We ran DFT (PBEsol) on SrCaZr2O6 [Imm2] and found that its E_f is -3.38 eV atom⁻¹.

When H4AsF [P63mc] is calculated with DFT (PBE), the volume is 26.9 Å3/atom.

When α-tantalum is calculated with DFT (PBE), the lattice parameter along the a axis is 3.316 angstrom, the ρ is 16.49 g/cm3, the ⟨dNN⟩ is 2.871 angstrom, the minimum first-shell coordination distance d_min of Ta is 2.871 angstrom and the maximum first-shell Ta–neighbour separation r_max is 2.871 angstrom. When it is measured, a = 3.3 Å (bcc, bulk) and the density is 16600 kg/m³ (at STP).

We ran DFT (PBEsol) on Sr2HfZrO6 [No. 87] (remark: doubtful) and found that its mh* (harmonic average over directions) is 2.551 m0.

When MoPC [No. 25] is calculated with DFT (PBE), the E_f is 0.60 eV atom⁻¹.

When SnSi2CGe2 [I-4m2] is calculated with LAK, the E_f is 0.52 eV atom⁻¹.

We ran DFT (PBE) on SnAl7 [P4/mmm] and found that its bulk elastic modulus is 63 GPa.

We ran PBE+D3(BJ)-ATM on SnZrO3 [R3m] (+1% biaxial strain in the (0001) plane, other dimensions held) and found that its static εr is 27.3.

We ran SevenNet-0 (machine-learned potential) on Sn3Ge [No. 12] (-0.75% axial strain in the [100] direction) (remark: doubtful: it relaxed to a cell whose proportions differ from the given one's by over 8%) and found that its volume is 26.5 Å3/atom.

When GaAl2As3 [No. 156] is calculated with MACE-MPA-0 (machine-learned potential), the volume is 23.5 Å3/atom.

When InAlN2 [No. 122] (under biaxial strain of +3.6% in the (001) plane, other dimensions fixed) is calculated with MACE-MPA-0+D3(BJ) (machine-learned potential), the E(ε) − E(0) is 32.93 meV per atom and the mean biaxial stress (tension positive) is 10.52 GPa.

We ran DFT (PBEsol) on TiSiC2 [P63mc] and found that its E_f is -0.12 eV atom⁻¹.